Simulation summary

Experimentally, CoPd (phase not stated) has an ordered moment of 2 μB (for Co, neutron diffraction). When CoPd (R-3m) is calculated with PBEsol, the electronic DOS in a window of about ±0.2 eV centered on the Fermi energy is 1.097 states/eV per atom, the mean Fermi velocity ⟨v_F⟩ is 3.546 10⁵ m/s, the spin polarisation near the Fermi level is -74.01 % and the maximum site-projected spin moment is 1.882 μ_B.
When Pd (Fm-3m) is calculated with r2SCAN, the electronic DOS in a window of about ±0.2 eV centered on the Fermi energy is 1.991 states/eV per atom and the mean Fermi velocity ⟨v_F⟩ is 3.034 10⁵ m/s.
We ran PBEsol on a (100)-oriented surface of rutile vanadium dioxide (11.4 Å film) and found that its electronic DOS in a window of about ±0.2 eV centered on the Fermi energy is 0.471 states/eV per atom, its spin polarisation near the Fermi level is 80.67 % and its maximum site-projected spin moment is 1.264 μ_B.
We ran WC on a (001)-cut slab of NiSi (nickel monosilicide) (about 8 Å thick, with Ge for the outermost Si) and found that its electronic DOS in a window of about ±0.2 eV centered on the Fermi energy is 0.395 states/eV per atom.